Simulation summary

Li4Zn3 (R-3m), started as C2/m | PET-OMAD-S (machine-learned potential) | heat of formation -0.16 eV/atom
Cd$_{3}$S$_{2}$Te (Cm, no. 8), P1-type ordering | MACE-MPA-0+D3(BJ) (machine-learned potential) | heat of formation -0.54 eV/atom